{"compound": "clean Cu(111) surface versus an a-Al2O3 surface with 7.2 OH groups per nm²", "system": "initial uptake of tetrakis(dimethylamido)zirconium with no inhibitor, precursor at 10 Pa", "method": "transition-state theory on rev-vdW-DF2//r2SCAN+rVV10 (no better than guessing on published processes)", "remark": "this method missed its lab check on sticking probabilities; first steps on ideal surfaces, not a film's selectivity; one patch of a glass that a learned potential made; the slab has a lower form; this approach missed its lab check on selectivity; uptake on Cu(111) may be too high", "log10 of the ratio of the uptake rate on Cu(111) to that on Al2O3 at 150 °C": -0.1, "log10 of the ratio of the uptake rate on Cu(111) to that on Al2O3 at 250 °C": -1.1, "log10 of the ratio of the uptake rate on Cu(111) to that on Al2O3 at 350 °C": -2.2}